Calculated properties

1. La4SnGe3 (Cm), biaxially strained by -3% in the (010) plane: HSE12s atomic volume 27.2 Å^3/atom